{"formula": "single Rh adatom at an Zn-substituted A-type step of Rh(111), with every second edge atom replaced by Zn", "xc": "RPBE", "remark": "the same calculation in r2SCAN+rVV10 missed its lab check on metal adatoms; the added element's arrangement is assumed", "atomic adsorption energy at the ascending step edge, relative to the free atom (negative if bound) [eV]": -4.644}
{"formula": "single Cu adatom at an Ti-substituted A-type step of Cu(111), with every second edge atom replaced by Ti", "xc": "PBEsol", "remark": "the same calculation in r2SCAN+rVV10 missed its lab check on metal adatoms; the added element's arrangement is assumed", "atomic adsorption energy at the ascending step edge, relative to the free atom (negative if bound) [eV]": -3.892}